According to PBEsol+D3(BJ), a sheet of SiP [R3m] (1 layer) has an ionisation energy of 6.05 eV.

At the DFT-r2SCAN level, the (100) surface of Ag2ZnSiO4 [I-4] (4.9 Å film) shows an ionisation energy of 5.62 eV.

At the DFT-r2SCAN level, the (001) surface of Pb2O3 [P21/c] (14.4 Å film) shows an ionisation energy of 5.76 eV.

At the vdW-DF level, the (100) facet of ordered In0.4Al0.6P0.4As0.6 [C2] (13.6-Å-thick slab) shows an ionisation energy of 4.57 eV.